Formula & Space group & System & Functional & Remark & Result \\
\hline
α-cristobalite SiO$_{2}$(101) with a single-silanol density of 4.9 nm⁻² & - & band of the C-C stretch of CH bonded to two C and Hf (the lower in wavenumber of 2 such; 2 modes per cell) at the reacting site after the step O-H* + HfCp2Cl2 → O-Hf(C5H5)2Cl* + HCl, 1.6 nm² surface cell & r2SCAN+rVV10 & such values missed their lab check in r2SCAN+rVV10; the product may have lower forms & intensity-weighted harmonic frequency ΣI_iω_i/ΣI_i 1154 cm^-1; ω$_{harm}$ (D in place of H) 1094 cm^-1 \\
2H-aluminum nitride & - & N interstitial adjacent to a N interstitial (N$_{i}$–N$_{i}$), charge -1, spin 1/2, about C1 symmetry, nucleus: N with 4 Al at 1.84 to 2.00 Å, 2.32 Å from the atom with the most spin & DD-PBE0 on HSE06 geometries & - & isotropic hyperfine parameter A$_{iso}$ of ¹⁴N 26.3 MHz; axial part b of the ¹⁴N hyperfine interaction (A∥ = a$_{iso}$ + 2b) 5.22 MHz; ¹⁴N NQCC 0.59 MHz; net unpaired spin inside the atomic Voronoi polyhedron 0.101 electrons \\
clean InAs(110) & - & Ti atom (in Cl3Ti; bonded to 3 Cl, and to As of the surface) of the adsorbed product of the step TiCl4 → TiCl3* + Cl*, surface concentration Γ = 0.64 nm⁻² & PBEsol ΔSCF on r2SCAN+rVV10 geometries & not checked against measurements; the product may have lower forms; less sure, as electrons probably drifted into a level that the hole pulls down; less sure for a transition metal in a compound & shift in Ti 2p3/2 core ionisation energy relative to titanium attached to 4 Cl in TiCl$_{4}$ gas -3.81 eV \\
a-InGaZnO (In:Ga:Zn = 3:2:1) & - & Ga atom (bonded to 4 O; 3.97 Å from the defect) at interstitial H (charge -1; as a hydroxyl; nearest metals Ga at 2.4 Å, In at 2.8 Å, In at 3.0 Å, In at 3.2 Å and Ga at 3.2 Å) & DFT-r2SCAN & not checked against measurements; a learned potential made the glass; it may ionize in a larger cell; metals trap two of the electrons, and in HSE06 such forms are almost never as stable as charge +1; includes a lasting rearrangement of the glass; without the cell's charged background, about 0.2 eV higher per unit of positive charge; with the core hole its sign may differ & Ga 1s BE shift (initial state only) vs. mean Ga BE of the defect-free film 0.39 eV; defect-induced initial-state shift in the Ga 1s binding energy of the same atom 0.12 eV \\
orthorhombic Hf0.5Zr0.5O2(100) on amorphous SiO2 & - & Hf atom (bonded to 6 O at 1.94 to 2.59 Å and 1 Si at 2.96 Å; 2.0 Å from the defect's centre; 1.3 Å into the orthorhombic Hf0.5Zr0.5O2 from the interface) at an O vacancy (charge 0; 0.4 Å into the orthorhombic Hf0.5Zr0.5O2 from the interface) in a stack & HSE06 ΔSCF & atoms' shifts narrowly missed their lab check; one small model of the interface; the alloy is an ordered stand-in; the frozen core made Hf's shifts 21% too large in test molecules & Hf 4f core-level shift relative to the same atom in the defect-free structure -0.22 eV \\
4H-silicon carbide & - & Al atom occupying a Si lattice site adjacent to an Al atom occupying a Si lattice site (Al$_{Si}$–Al$_{Si}$), 4H polytype, charge 0, spin 1, on the quasi-cubic site of Si and the quasi-cubic site of Si, about Cs symmetry, nucleus: Si with 4 C at 1.83 to 1.90 Å, 1.83 Å from the atom with the most spin & DFT-HSE06 & the ground state is unsure; probably depends on the cell's size; the isotropic part lacks core polarization & smallest-magnitude principal value of the ²⁹Si hyperfine tensor 14.5 MHz; median-magnitude eigenvalue of A(²⁹Si) 14.9 MHz; silicon-29 hyperfine interaction along the principal axis of strongest coupling 15.0 MHz \\
cubic scandium oxide & - & Sc monovacancy (V$_{Sc}$), Sc site, CN = 6 (O), d$_{avg}$ = 2.12 Å, M = 1 μB (q = 0), 0 μB (q = -1) & DFT-HSE06 & one charge is never the lowest (negative U); such values missed their lab check & E$_{rel}$ (q = 0, from the q = -1 geometry) 1.47 eV; Huang–Rhys S of the final charge state 0 after a vertical transition at the geometry of charge state -1 28; effective mode energy in charge state 0, one-dimensional 0/-1 configuration coordinate 49 meV; E$_{rel}$ (q = -1, from the q = 0 geometry) 1.58 eV; Huang–Rhys S of the final charge state -1 after a vertical transition at the geometry of charge state 0 30; effective mode energy in charge state -1, one-dimensional 0/-1 configuration coordinate 48 meV \\
Pmc21 MgZnO$_{2}$ doped with 1.3×10^21 cm^-3 Al on Zn sites (6.25% substitution) & - & neutral dopants arranged periodically in an ordered alloy, fixed undoped r2SCAN cell, without spin-orbit interaction & DFT-r2SCAN & not checked against measurements & rigid-band E$_{F}$ − E$_{CBM}$ of the pure host at equal electron concentration 1.096 eV; DOS at the Fermi level in the rigid-band approximation (undoped host, same electron density) 2.3e+21 per eV per cm³ \\
a single Al adatom on Ti(0001) under 3% of biaxial tension & - & - & transition-state theory on r2SCAN+rVV10 with PBEsol's prefactor & not checked against measurements; only a scale, as the barrier is under 3 kT & rate constant k$_{hop}$(25 °C) per path, easiest direction 1.4e+12 s⁻¹; rate constant k$_{hop}$(100 °C) per path, easiest direction 1.7e+12 s⁻¹; rate constant k$_{hop}$(250 °C) per path, easiest direction 2.3e+12 s⁻¹; rate constant k$_{hop}$(400 °C) per path, easiest direction 2.7e+12 s⁻¹ \\
gas-phase dissociative electron attachment e⁻ + Si(OMe)3(Me-amd) → Si(OMe)3⁻ + Me-amd & - & Me-amd: N,N'-dimethylacetamidinato & PBE0-D3(BJ)//ωB97X-D3(BJ) & not checked against measurements & thermodynamic threshold (T = 0 K) 2.89 eV \\
the reaction Mo(CH2CHCH2)Cp(CO)2* → Mo(cyclo[CCHCHCHCH])(CH2CHCH2)(CO)2* + H* on Mo(110) precovered with 11.4 O per nm² & - & 1.75 nm² cell & RPBE//rev-vdW-DF2 & the layer has a lower arrangement that the search missed; the layer rearranges into a higher form than its reference, and a lower one may exist; it binds differently on the clean surface & ΔΔE_TS (covered − clean, each vs. gas phase) 4.72 eV \\
bare, unpassivated (001) surface of the C54 polymorph of TiSi$_{2}$ & - & Br atom (bonded to 2 Ti of the surface) of adsorbed atomic Br, surface concentration Γ = 0.64 nm⁻² & r2SCAN ΔSCF on r2SCAN+rVV10 geometries & its lab check passed, but had no case like this; the thin slab distorts; the surface is metastable, as it has a lower form; includes a rearrangement of the slab; a bond of the surface opens & Br 3d5/2 core-level binding energy relative to E$_{F}$ (calibrated against one experimental peak) 69.10 eV \\
bixbyite In2O3 & Ia-3 & B on O's site, charge +5, B relaxed off the site, like an interstitial beside a vacancy, no free-carrier scattering, 1e20 defects/cm³, 300 K, relaxation-time approximation & HSE06 (partly with r2SCAN force constants) + T-matrix and Boltzmann transport & the same calculation in r2SCAN missed its lab check on dopants that give free carriers; the defect's scattering is probably a little low & upper cutoff frequency for 50% of the cumulative phonon thermal conductivity 1.2 THz; phonon mean-free-path threshold below which 50% of heat conduction occurs 160 nm \\
wurtzite MgO with 1 Zn for Mg in 16 formula units & - & stress-free & DFT-PBEsol & not checked against measurements; the wurtzite cell's phonons weren't tested & E − E$_{RS}$ 119.7 meV per formula unit \\
an N vacancy with added H near the interface of Al2O3 on GaN(0001) & - & 4.1 Å into the GaN from interface 1, the Ga face, (0001), of GaN against Al2O3 & HISS & one site in one model; not checked against measurements & binding energy of H relative to a free H atom (positive if bound), charge state +1 before and after binding 1.41 eV; binding energy of H relative to a free H atom (positive if bound), charge state 0 before and after binding 2.45 eV; energy released on binding a free H atom with the Fermi level at the bottom of the GaN conduction band 1.94 eV \\
the aqueous oxidation of the Ga-As bond of GaCl2(H2O)-AsH2 (a cluster model of GaAs) by Br2 & - & 3 further explicit waters, etchant at 1 mol/L, multistep oxidation & r2SCAN-D4/SMD//B3LYP-D4 & this method missed its lab check; the change with temperature is unreliable; the metal has fewer neighbors than in many solids, so may react far more easily than its film; the metal may hold too few waters; ωB97M-V's barriers on metals are below measured ones & log10(k$_{Eyring}$/s⁻¹) per bond at 80 °C with 1 mol/L etchant 9.7 \\
monoclinic hafnium oxide & - & S atom occupying an O lattice site adjacent to a C atom occupying an O lattice site (S$_{O}$–C$_{O}$), charge +1, spin 1/2, on the O site with 3 Hf at a mean 2.08 Å and the O site with 3 Hf at a mean 2.08 Å, about C1 symmetry, nucleus: O with 3 Hf at 2.04 to 2.27 Å, 2.71 Å from the atom with the most spin & DFT-HSE06 & - & smallest-magnitude principal value of the ¹⁷O hyperfine tensor -1.81 MHz; ¹⁷O A-tensor eigenvalue of intermediate magnitude -1.95 MHz; ¹⁷O HFC principal value A$_{ii}$ (greatest in magnitude) -17.6 MHz; core-polarisation term of the isotropic ¹⁷O HFCC 4.10 MHz \\
otherwise clean GaP(110) & - & reaction AsH2C(CH3)3(g) + CH3* → AsHC(CH3)3* + CH4(g) (exchange with a surface group; the molecule's H atom bonds to the surface group's C atom, and the rest of the molecule stays on the surface) at a surface Ga atom, a neighbouring P bears H, 1.25 nm² cell & r2SCAN+rVV10 & its k-points omit Γ, so the gap may be too wide & vacuum-aligned lowest empty level of the slab after reaction and purge of any gaseous product -3.69 eV \\
cuprite cuprous oxide & - & Mg atom occupying a Cu lattice site adjacent to a Mg atom occupying a Cu lattice site (Mg$_{Cu}$–Mg$_{Cu}$), charge +2, atom: Cu with 2 O at 2.05 to 2.08 Å and 4 Cu at 2.31 to 2.55 Å, part of the defect & HSE06 ΔSCF on r2SCAN geometries & such values missed their lab check, which had only other elements & Cu 2p core-level shift relative to the perfect crystal 1.08 eV \\
cubic gallium antimonide & F$\bar{4}$3m & Ga recoil, 144-atom simulation box at 0 K, one trajectory at recoil energy 8.29 eV, 4 bonded Sb neighbours, knock-on direction tilted approx. 3° from [110] and 38° from the direction towards one of them, Ga atom 4.3 Å forward along the recoil axis and 0.2 Å off it & RPBE on r2SCAN geometries & not checked against measurements & highest potential energy of any trajectory frame, referenced to the ideal crystal 6.20 eV \\
adjacent Nb-on-Mo and O-on-Te substitution pair in suspended monolayer 2H-MoTe$_{2}$ & - & - & DFT-HSE06 & such values missed their lab check & (0/-) defect level above the top of the valence band 0.61 eV; (0/-) defect level below the bottom of the conduction band 0.96 eV; ε(0/-1) − E$_{vac}$ -4.60 eV \\
beta-silicon nitride & - & Re atom occupying a Si lattice site (Re$_{Si}$), Q = 0, S = 1/2, point group ~Cs & PBEsol on HSE06 geometries & - & sum of N atomic spin populations 0.31 electrons; sum of Re atomic spin populations 0.64 electrons; sum of Si atomic spin populations 0.06 electrons \\
β-gallium oxide & C2/m & Si atom occupying a Ga lattice site adjacent to a Li atom occupying a Ga lattice site (Si$_{Ga}$–Li$_{Ga}$), ground-state structure at each charge state q & DFT-r2SCAN & not checked against measurements & relaxation volume for q = +1, E$_{F}$ at the VBM -2.9 Å3; defect relaxation volume in charge state +1 at E$_{F}$ = E$_{CBM}$ 4.3 Å3 \\
clean RuAl(110) & - & surface Ru atom (bonded to 6 Al and 4 Ru, and to 2 C of the adsorbate; 0.2 Å above the adsorbate-free surface's top heavy atom; one of 2 alike) beside intact adsorbed phenol, surface concentration Γ = 1.00 nm⁻² & r2SCAN+rVV10 & - & length of the shortest ruthenium–aluminum bond 2.55 Å; Ru-Al bond length (max) 2.69 Å; shortest Ru–Ru bond length 2.96 Å; maximum Ru–Ru bond length 3.10 Å; distance from Ru to the nearest C atom of the adsorbate 2.18 Å; d$_{max}$(Ru–C) to the adsorbate 2.29 Å \\
amorphous HfF$_{4}$ & - & reaction Hf* + 4 F* + 3 CH3OH(g) → Hf vacancy + HfF(OCH3)3(g) + 3 HF(g) at a top Hf atom (originally bonded to 6 F), 1.39 nm² supercell & HSE06-D3(BJ)//r2SCAN+rVV10 & r2SCAN+rVV10 missed its lab check on which materials etch; one site of one small amorphous model & overall energy of reaction per atom etched 3.90 eV \\
transition state of the gas-phase protolysis MoO2F2 + (CH3)3CNH2 → MoO2((CH3)3CNH)F + HF & - & along the singlet reaction coordinate & ωB97X-D3(BJ) & - & bond-breaking Mo···F distance 2.44 Å; Mo–F Mayer BO (bond being broken) 0.28; bond-breaking H···N distance 1.42 Å; H–N Mayer BO (bond being broken) 0.28; length of the forming Mo–N bond 2.04 Å; Mayer bond order of the forming Mo-N bond 0.80 \\
reaction IrCp(CO)2* + O* → IrCp(CO)* + CO2* on Ir(211) precovered with 7.7 O per nm² & - & supercell area of 1.82 nm² & optB88-vdW//rev-vdW-DF2 & the same calculation in rev-vdW-DF2 missed its lab check on clean surfaces' barriers; an adsorbed state may be short-lived; the barrier may be too low, as DFT didn't follow the whole path; DFT didn't follow the whole path & activation barrier with respect to the separately adsorbed reactants 1.84 eV \\
a-InGaZnO (In:Ga:Zn = 5:1:6) & - & O atom (neighbours In at 2.11 Å (which has 5 O), In at 2.16 Å (5 O), In at 2.19 Å (6 O), Zn at 2.19 Å (5 O)), pristine structure from quench run 5, 1 eV line broadening, absolute energy scale set by the measured peak of ZnO & r2SCAN with half a core hole & not checked against measurements; a learned potential made the glass & cross section at the 1st of 2 maxima in the O K-edge NEXAFS spectrum 1.49 Mb; peak absorption cross section at the oxygen K edge (2nd peak out of 2) 0.87 Mb \\
fluorine interstitial (F_i) in a-In-Ga-Zn-O with In:Ga:Zn = 1:1:4 & - & at a site where it rests at charge -1 as a fluoride ion, with F bonded to Zn at 2.10 Å, Zn at 2.19 Å, Zn at 2.24 Å, In at 2.49 Å, Fermi level at the conduction band minimum, against ½F2 & DD-PBE0 & a learned potential made the glass; not checked against measurements; one site in one model; may include the glass's own relaxation; includes a lasting rearrangement of the glass & E$_{f}$ (q = -1) -3.88 eV \\
zinc blende ZnO with Ce on 2.08% of the cation sites and compensating vacancies on 2.08% of the cation sites & - & stress-free, one quasi-random Zn46CeO48 cell & HSE06 on r2SCAN+rVV10 geometries & not checked against measurements & valence band edge relative to the wurtzite VBM, with levels aligned at the anions -0.06 eV; conduction band minimum relative to that of the wurtzite phase, anion-aligned -0.09 eV \\
CH$_{2}$CH(CH$_{2}$)O* + O* → CH$_{2}$CH(CH)O* + OH* step on the (111) surface of Pt & - & - & harmonic transition-state theory on rev-vdW-DF2 & this method missed its lab check on barriers & log10 of the site-normalized forward rate constant in s⁻¹ at unit coverages, 200 °C 0.2; log10 of the site-normalized forward rate constant in s⁻¹ at unit coverages, 300 °C 2.4; log10 of the site-normalized forward rate constant in s⁻¹ at unit coverages, 400 °C 4.0; log10 of the reverse rate constant in s⁻¹ at 300 °C, per site at unit coverages 7.2 \\
an extra Ga atom in amorphous Ta3N5 & - & charge +3, mean over cells & PBEsol on r2SCAN geometries & not checked against measurements; a learned potential made the glass; a lower path may be missing & energy barrier to migrate 10 Å from the most stable site 2.96 eV \\